First-principles data

- Ru2Ba5O9I2 (space group P63/mmc): r2SCAN+rVV10 V/N 22.0 Å³/atom
- BeAg11Mg4 (space group I4/mmm): r2SCAN meta-GGA bulk modulus B 89 GPa
- HfLuK2O3N (space group Pnma): r2SCAN+rVV10 calculated density 6.98 g/cm3, formation energy ΔEcp relative to the most competing phases 19 meV/atom, energy of cohesion 5.94 eV atom⁻¹
- Th4CrNi2N7 (space group Immm): r2SCAN+rVV10 magnetic moment per atom 0.01 μ_B/atom
- Ba6Ca2HgSe3O18 (space group Immm): the study of doping limits (r2SCAN, against HSE06's band edges) p-type pinning energy relative to the VBM 1.54 eV, depth of the n-type pinning level below the bottom of the conduction band 0.98 eV, lower of the n-type and p-type doping limits 0.98 eV
- ordered Cd0.25Zn0.75S (space group Pmn21): r2SCAN+rVV10 calculated density 4.39 g/cm3, formation energy ΔEcp relative to the most competing phases 7 meV/atom, energy of cohesion 3.24 eV atom⁻¹
- Zn11Se10Cl2 (space group P-4m2): r2SCAN+rVV10 bulk modulus B 48 GPa
- Ga2Zr5Sc3C5Br (space group R3m): r2SCAN meta-GGA V/N 16.0 Å³/atom
- chalcopyrite SnBeP2: r2SCAN+rVV10 V/N 19.7 Å³/atom
- Ga2SmNdO6 (space group P21/m): r2SCAN meta-GGA E_f -2.95 eV atom⁻¹
- AgCsTe (space group Pmma): r2SCAN meta-GGA V/N 41.5 Å³/atom
- CuZrNS (space group R-3m): r2SCAN meta-GGA E_f -1.27 eV atom⁻¹